First-principles data

According to transition-state theory on r²SCAN+rVV10, one Ar atom in WO3 with an amorphous structure (remark: not checked against measurements; a learned potential made the glass; its cells are open ones, with large voids; may hold only below about 10^5 Pa; uncertain by an order of magnitude or more; a real film may be far more permeable; in some cells one of the path's saddles is unconfirmed, so the barrier may be too low, or a lower path may be missing, or the top is approximate, as no saddle converged) has a log₁₀[P/(mol m⁻¹ s⁻¹ Pa⁻¹)] for the dilute gas at 25 °C, 3-cell median of -11.6. According to transition-state theory on r²SCAN+rVV10, one N2 molecule in amorphous Nb2O5 (at one cell's bottleneck, in a ring of 6 Nb and 6 O atoms, centred 2.14 Å from the nearest atom of the undisturbed glass, closest contact N to O 2.55 Å) (remark: not checked against measurements; a learned potential made the glass; bonds of the glass change; uncertain by an order of magnitude or more; a real film may be far more permeable) has a log_10 of the 25 °C dilute-gas permeability through that cell, expressed in mol s⁻¹ m⁻¹ Pa⁻¹ of -28.4, a log_10 of the 200 °C dilute-gas permeability through that cell, expressed in mol s⁻¹ m⁻¹ Pa⁻¹ of -23.5 and a log_10 of the 400 °C dilute-gas permeability through that cell, expressed in mol s⁻¹ m⁻¹ Pa⁻¹ of -20.9. According to transition-state theory on PBE0-D3(BJ) on r²SCAN+rVV10 geometries, one H2O molecule in BSG dielectric containing four boron atoms per 15 silicon atoms (represented by Si30B8O72) (remark: not checked against measurements; the glass is a bond-switching model; may hold only below about 10^5 Pa; uncertain by an order of magnitude or more; a real film may be far more permeable; in some cells what the saddle joins is unconfirmed, or the barrier is only a lower bound for its path, or a lower path may be missing) has a log₁₀[P/(mol m⁻¹ s⁻¹ Pa⁻¹)] for the dilute gas at 25 °C, 5-cell median of -20.9. At the transition-state theory on r²SCAN+rVV10 level, one Ne atom in amorphous GeS2 (at one cell's bottleneck, centred 2.39 Å from the nearest atom of the undisturbed glass, closest contact Ne to S 2.75 Å) (remark: not checked against measurements; a learned potential made the glass; the barrier is only a lower bound for its path; the top is approximate, as no saddle converged; uncertain by an order of magnitude or more; a real film may be far more permeable) shows a log_10 of the 25 °C dilute-gas permeability through that cell, expressed in mol s⁻¹ m⁻¹ Pa⁻¹ of -16.9, a log_10 of the 200 °C dilute-gas permeability through that cell, expressed in mol s⁻¹ m⁻¹ Pa⁻¹ of -15.6 and a log_10 of the 400 °C dilute-gas permeability through that cell, expressed in mol s⁻¹ m⁻¹ Pa⁻¹ of -14.8.